| crystal | space group | system | functional | E(compound) − E(competing-phase mixture) in BEEF-vdW [meV/atom] |
|---|---|---|---|---|
| strontium magnesium fluoride | C2/c | compare: mixture | BEEF-vdW against the same mixture relaxed again | 38 |
| magnesium metaborate | C2/c | compare: mixture | BEEF-vdW against the same mixture relaxed again | 66 |
| intermetallic Y2Pt2In | P4/mbm | compare: mixture | BEEF-vdW against the same mixture relaxed again | 7 |
| NaAlTiO4 (sodium aluminum titanium oxide) | Pmc21 | compare: mixture | BEEF-vdW against the same mixture relaxed again | 45 |
| intermetallic CeFeCo | Imma | compare: mixture | BEEF-vdW against the same mixture relaxed again | -48 |
| nickel tellurite | Pnma | compare: mixture | BEEF-vdW against the same mixture relaxed again | 31 |
| strontium dialuminate | C2/c | compare: mixture | BEEF-vdW against the same mixture relaxed again | -15 |
| Ho4AlSe2 (holmium aluminum selenide) | Cmcm | compare: mixture | BEEF-vdW against the same mixture relaxed again | 55 |
| intermetallic LiTiCoSn | F-43m | compare: mixture | BEEF-vdW against the same mixture relaxed again | -18 |